Computed values

Within HSEsol, a BeCd3S4(100) slab (I-42m) (film thickness 5.6 Å) is found to have an EA of 5.01 eV.
Within PBEsol, an ordered CdS0.8Te0.2(100) slab (I-4m2) (film thickness 8.5 Å) is found to have an EA of 4.27 eV.
Within optB88-vdW, an Ag2SiTe3(010) slab (P2_1/c) (film thickness 10.9 Å) is found to have an EA of 4.20 eV.
Within LDA, a KMg2Cd2As3(11-20) slab (R-3m) (film thickness 4.4 Å) is found to have an EA of 3.06 eV.
Within r2SCAN, a Li6UO6(10-11) slab (R-3m) (film thickness 15.5 Å) is found to have an EA of 2.58 eV.
a K2NiCl4(001) slab (I4/mmm) (film thickness 15.0 Å) was studied in r2SCAN+rVV10, where its EA equals 4.39 eV.
an ordered Sn0.5Ge0.5O2(110) slab (I4_1md) (film thickness 9.2 Å) was studied in optB88-vdW, where its EA equals 6.86 eV.
an ordered In0.5Ga0.25Al0.25Te(100) slab (I-42m) (film thickness 16.6 Å) was studied in HSE06 (remark: doubtful: the cells may differ in a second way, such as a distortion that only some of them made, so their differences needn't come from the stated change), where its EA equals 4.74 eV.
a Fr2SnI4(100) slab (I4/mmm) (film thickness 12.3 Å) was studied in MS0, where its EA equals 3.30 eV.
Within LDA, a two-dimensional structure of CrGaSe3 (P2_1/m) (1-layer) is found to have an EA of 5.00 eV.
A neutral H vacancy in a sheet of LiH2N (48-atom cell) was studied in HSE06, where its EA equals 2.64 eV.
The (110) surface of NaRaIrH6 (F-43m) (8.4 Å film) was studied in r2SCAN+rVV10+SOC (remark: doubtful: the cells may differ in a second way, such as a distortion that only some of them made, so their differences needn't come from the stated change), where its EA equals 1.46 eV.